Computed values

hybrid DFT (HSE06) gives Cl₈CsH₂Sb (space group #2) a calculated band-gap energy of 3.40 eV.
DFT (r2SCAN) predicts that AgS₂Sc (space group #160) (remark: elastically unstable) has an elastic constant C11 of 135 GPa, an elastic constant C12 of 50.4 GPa, an elastic constant C13 of 49.5 GPa, an elastic constant C33 of 127 GPa, an elastic constant C44 of -22.0 GPa and an elastic constant C14 of -2.9 GPa.
DFT (r2SCAN) gives CuErP₂ (space group #62) a CIELAB lightness L* of 72, a CIELAB a* (+ red, − green) of -2, a b* coordinate in CIELAB colour space of 0.00 and a metric chroma C*ab of 2.
r2SCAN+rVV10 predicts that Ag₂SnTe₄Zn (space group #82) has a modulus of elasticity in shear of 15.3 GPa, a Young's modulus (Y) of 41.4 GPa, a transverse contraction ratio of 0.35, a ρ of 5.98 g/cm³, a bulk modulus B of 46.6 GPa and a universal anisotropic index of 0.92.